[r2SCAN meta-GGA] In2Al5As6Sb [R3m]: lowest zone-center optical phonon frequency (negative if imaginary) = 28.29 1/cm
[r2SCAN meta-GGA] TaTi3CN [Cm]: average volume per atom = 13 A^3/atom
[PBEsol on HSE06 bands + SOC] In2AlN3 [I-4m2]: basal-plane hole mobility at 300 K = 80.89 cm² V⁻¹ s⁻¹, 300 K hole mobility along the crystallographic c axis = 73.59 cm² V⁻¹ s⁻¹, mean mobility of holes parallel to the strained plane at 300 K = 80.89 cm² V⁻¹ s⁻¹, p-type carrier mobility at 300 K, perpendicular to the plane of applied strain = 73.59 cm² V⁻¹ s⁻¹
[GGA-PBEsol] Sr2HfSe4 [I4/mmm]: B0 = 55 GPa
[PBEsol+DMFT] K2VI3F [Immm]: highest long-lived on-site d-electron moment in the paramagnetic (PM) phase = 2.989 μ_B, max. d-shell μ_inst = 3.043 μ_B
[r2SCAN meta-GGA] MgCd3Ge2O8 [R-3m]: lowest zone-center optical phonon frequency (negative if imaginary) = 63.07 1/cm, direction-averaged lattice contribution to the thermal conductivity at 300 K = 7.694 W m⁻¹ K⁻¹, κL perpendicular to c at 300 K = 6.906 W m⁻¹ K⁻¹, κL along the c axis at 300 K = 9.271 W m⁻¹ K⁻¹, κl,avg (300 K, no isotope scattering) = 7.839 W m⁻¹ K⁻¹
[WC] CsRbCa2As2 [P4mm]: effective mass of electrons = 0.21 m₀
[HSE06 hybrid DFT] TlGaF6 [R-3]: calculated Eg (direct) = 5.038 eV
[HSE06 hybrid DFT] CoIr3Sb4Te4 [R3], -2.4% isotropic strain within the (0001) plane (remark: without LO-TO splitting): highest Γ-point phonon frequency = 264 1/cm
[GGA-PBEsol] TiHfCAs [P6_3mc]: bulk resistivity at room temperature = 45 micro-ohm cm
[GGA-PBEsol] ordered BeZn0.5Cd0.5Se2 [Pm]: effective mass of electrons = 0.17 m₀
[rVV10] ZrHf2SSe5 [P3m1]: calculated VBM–CBM gap = 0.4 eV
[r2SCAN+D4] Li2TlPO4 [I-42m]: enthalpy of formation = -2.2 eV per atom
[HSE06 hybrid DFT] La2O2Te (lanthanum oxytelluride) [I4/mmm], uniaxial strain ε = +2.25% along [110]: calculated Eg (direct) = 2.994 eV
[r2SCAN meta-GGA] Au2In2CuSb [R3m]: ρ_calc = 10.05 g/cm3, mean NN distance = 2.705 Å, cell parameter a = 4.538 Å, lattice constant c = 22.48 Å, average Cu-site bond length (4 nearest neighbors) = 2.779 Å
[PBEsol+DMFT] Mn3CoSn8 [P422]: calculated VBM–CBM gap = 0.0 eV